Calculated properties

compound, symmetry, system, theory, result
TiPtSiGe, P21, 2 + 2 superlattice, PET-OMAD-S (machine-learned potential), formation energy -0.59 eV/atom
InSe, -, "two-dimensional crystal, bilayer, parallel stacking, Se over Se", PBE+D3(BJ), unit-cell edge length a 4.024 Å; ⟨dNN⟩ 2.661 Å; thickness t measured between outermost atomic centres 14.48 Å; interlayer separation d (center to center) 9.091 Å